Q: What does rev-vdW-DF2 give for HfSeS4 in P2/m?
A: The shear modulus (Hill average) is 24.65 GPa, the Young's modulus (Hill average) is 60.41 GPa and the Poisson's ratio (Hill average) is 0.225.

Task: estimate the PET-OMat-S (machine-learned potential) result for NiAgAs (nickel silver arsenide) in F-43m, cubic.
Answer: shear modulus (Hill average) 7.77 GPa, Young's modulus (Hill average) 22.74 GPa, elastic constant C11 133.6 GPa, elastic constant C12 93.68 GPa, elastic constant C44 3.62 GPa and Poisson's ratio (Hill average) 0.465